Task: estimate the a fit to the RPA's screening (on r2SCAN's bands) result for ilmenite-type CaSnO$_{3}$.
Answer: range-separation parameter μ 1.42 Å⁻¹

Task: estimate the r2SCAN+rVV10 result for ScBe3As3 (R-3).
Answer: magnetization M 0.00 Bohr magnetons per atom

Task: estimate the DFT-r2SCAN result for orthorhombic cobalt indium vanadium oxide (CoIn$_{8}$V$_{7}$O$_{32}$) (Fmm2, no. 42).
Answer: enthalpy of formation -2.12 eV atom⁻¹

Q: What does DFT-r2SCAN give for chlorine in an interstitial position (Cl$_\text{i}$) in tetragonal Cs$_{2}$K$_{2}$TeO$_{5}$ (P4$_{2}$/mnm, no. 136) (remark: may include the filling of a band)?
A: The Cl binding energy (one added atom) is 0.30 eV.